Calculated properties

At the HSE06 hybrid DFT level, Cr on In's site in bixbyite In2O3 in Ia-3 (charge +2, spin 1/2, on the In site with 6 O at a mean 2.19 Å, about C2 symmetry, nucleus: Cr with 6 O at 1.73 to 2.24 Å, part of the defect and with the most spin) (remark: transition-metal guests' couplings missed their lab check; the orbital term is left out, and may be large) shows a principal ⁵³Cr hyperfine value (smallest in size) of -4.80 MHz, a principal ⁵³Cr hyperfine value (middle in size) of 10.5 MHz, a principal ⁵³Cr hyperfine value (largest in size) of 81.2 MHz and a core-polarization part of the isotropic ⁵³Cr hyperfine coupling of 65.8 MHz.